Calculated properties

Crystal; Space group; System; Functional; Remark; E_form [eV/atom]; observed
PtNiCu2Al4; #47; -; PBE; doubtful: it includes the strain energy of another functional's geometry; -0.5; -
TaCrN2; #174; -; PBE; -; -0.7; -
CaHfO2F2; #160; -; r2SCAN; doubtful: it includes the strain energy of another functional's geometry; -3.8; -
InCuO; #67; -; PBE; doubtful: it includes the strain energy of another functional's geometry; -0.4; -
zinc-blende MgSe; -; -; MACE-MPA-0 (machine-learned potential); -; -1.3; MgSe (phase not stated): formation enthalpy -65.2 kcal/mol (298 K)
GePb2C2Sn; Imm2; -; PBEsol; -; 1.0; -
SnGe5Te6; Pm; -; PET-MAD-S 1.6 (machine-learned potential); -; -0.1; -
Ba2SbNbO6; #123; -; PBE; doubtful: it includes the strain energy of another functional's geometry; -2.4; -
sulfohalite (Na6S2O8FCl); -; -; PBEsol; -; -2.0; -
HfPdS4; P2/m; -; LDA; -; -1.0; -
BaMgMoWO8; #82; -; PBE; doubtful: it includes the strain energy of another functional's geometry; -2.4; -
Ta2NbC3; #164; -; PET-OMat-S (machine-learned potential); -; -0.6; -
ordered Ca0.5Sr0.5SnO3; #121; -; PBE; -; -2.2; -
ordered KI0.5Br0.5; #123; -; SevenNet-0 (machine-learned potential); -; -1.7; -
Sn4Si4C5Ge3; #156; -; r2SCAN+rVV10; doubtful: it includes the strain energy of another functional's geometry; 0.5; -
galena (PbS); Fm-3m; started as Pmmn; LDA; -; -0.6; formation enthalpy -100.4 kJ/mol (298 K)
monoclinic double perovskite Ba2NdNbO6; #12; -; SevenNet-0 (machine-learned potential); -; -3.0; -
TiSnS4; #12; -; PBE; doubtful: it includes the strain energy of another functional's geometry; -0.8; -
Nd2NiO4; #139; -; r2SCAN; "not the ground state; doubtful: it includes the strain energy of another functional's geometry"; -2.9; -
ordered Hg0.5Zn0.5Se0.5Te0.5; #156; -; SevenNet-l3i5 (machine-learned potential); -; -0.3; -
ordered Cd0.25Mg0.75S0.5Se0.5; #156; -; PET-OMAD-S (machine-learned potential); -; -1.1; -
BaLi2; #191; -; SCAN; doubtful: it includes the strain energy of another functional's geometry; 0.0; -
Zr3Sn3N8; #146; -; PET-OMAD-S (machine-learned potential); -; -0.6; -
ordered Sc0.5In0.25Al0.25N; #10; -; MACE-MPA-0+D3(BJ) (machine-learned potential); -; -1.3; -